Simulation summary

PBEsol on HSE06 geometries run on wurtzite GaN [P63mc], B on the Ga site neighboring P on the N site, charge +1, spin 1/2, about Cs symmetry, nucleus: Ga with 4 N at 1.95 to 2.09 Å, 3.1 Å from the atom with the most spin (remark: this charge is never the stable one) finished: C_Q(⁶⁹Ga) = 18.9 MHz, N↑ − N↓ in the atom's Voronoi cell = 0.001 electrons